DFT results

With MACE-MPA-0 (machine-learned potential), we obtain for the BaSrZr2O6(100) surface in No. 121 (film thickness 8.7 Å) a specific surface energy of 1.0 J m⁻².
With HSE06, we obtain for the Ni3Sn2Sb(100) surface in No. 63 (film thickness 5.9 Å) (remark: doubtful: it includes the strain energy of another functional's geometry) a specific surface energy of 1.3 J m⁻².
Calculations on the (101) surface of Y3CuZn2 in P4/mmm (13.2 Å film) with SG4 (remark: doubtful: it includes the strain energy of another functional's geometry) yield a specific surface energy of 1.5 J m⁻².
With PET-OMAD-S (machine-learned potential), we obtain for the (001) surface of Hf2PtAu in P21/m (12.6 Å film) a specific surface energy of 1.7 J m⁻².
With r2SCAN+SOC, we obtain for the SrCa2Au3(101) surface in No. 123 (film thickness 10.3 Å) a specific surface energy of 0.9 J m⁻².
Calculations on the (10-11) surface of W7Ni6 in R-3m (12.2 Å film) with HSE06 (remark: doubtful: it includes the strain energy of another functional's geometry) yield a specific surface energy of 3.2 J m⁻².
Calculations on the Pt2Pd3Zn2(100) surface in No. 12 (film thickness 4.4 Å) with PBEsol yield a specific surface energy of 2.0 J m⁻².
With PBEsol, we obtain for the RbBiF6(11-20) surface in No. 148 (film thickness 7.8 Å) a specific surface energy of 0.1 J m⁻².
Calculations on the (110) surface of Ti3Nb2Ru5 in P2/m (5.6 Å film) with HSE06 (remark: doubtful: it includes the strain energy of another functional's geometry) yield a specific surface energy of 2.9 J m⁻².
Calculations on the Sc3InGaN5(010) surface in No. 44 (film thickness 4.5 Å) with r2SCAN yield a specific surface energy of 1.1 J m⁻².
Calculations on the dittmarite-type KH2NiPO5(100) surface (film thickness 11.0 Å) with PBEsol yield a specific surface energy of 0.4 J m⁻².
Calculations on the HfPdCuGa(110) surface in No. 216 (film thickness 6.6 Å) with HSE06 (remark: doubtful: it includes the strain energy of another functional's geometry) yield a specific surface energy of 1.7 J m⁻².
With PET-OMat-S (machine-learned potential), we obtain for the (010) surface of SnBiSe3 in P21/m (8.1 Å film) a specific surface energy of 0.2 J m⁻².
With PBEsol, we obtain for the Li2SrSe2(11-20) surface in No. 164 (film thickness 8.6 Å) a specific surface energy of 0.6 J m⁻².
With MACE-MPA-0 (machine-learned potential), we obtain for the BaFeP(100) surface in No. 129 (film thickness 11.4 Å) a specific surface energy of 0.9 J m⁻².
Calculations on the MgAgF4(001) surface in No. 14 (film thickness 5.4 Å) with HSE06 (remark: doubtful: it includes the strain energy of another functional's geometry) yield a specific surface energy of 0.4 J m⁻².
Calculations on the Ir3Cu4Al3(100) surface in No. 10 (film thickness 16.9 Å) with r2SCAN yield a specific surface energy of 1.9 J m⁻².
Calculations on the CaAu2Si2(100) surface in No. 139 (film thickness 12.9 Å) with HSE12+SOC (remark: doubtful: it includes the strain energy of another functional's geometry) yield a specific surface energy of 1.0 J m⁻².
With CHGNet 0.3.0 (machine-learned potential), we obtain for the TaPd(100) surface in No. 129 (film thickness 9.8 Å) a specific surface energy of 1.8 J m⁻².
With EAM (force field), we obtain for the Ta6W5Mo(010) surface in No. 71 (film thickness 20.4 Å) a specific surface energy of 2.2 J m⁻².
With SOGGA, we obtain for the Cu2CdSiSe3Te(010) surface in No. 8 (film thickness 4.1 Å) a specific surface energy of 0.4 J m⁻².
With LDA, we obtain for the Sn2Si5C(010) surface in No. 8 (film thickness 5.8 Å) (remark: doubtful: it includes the strain energy of another functional's geometry) a specific surface energy of 1.3 J m⁻².
With PET-OMat-S (machine-learned potential), we obtain for the Sc4Au2CuGa(11-20) surface in No. 166 (film thickness 9.4 Å) a specific surface energy of 1.1 J m⁻².
Calculations on the (11-20) surface of ScInSe2 in R3m (7.6 Å film) with SevenNet-0 (machine-learned potential) (remark: doubtful) yield a specific surface energy of 0.4 J m⁻².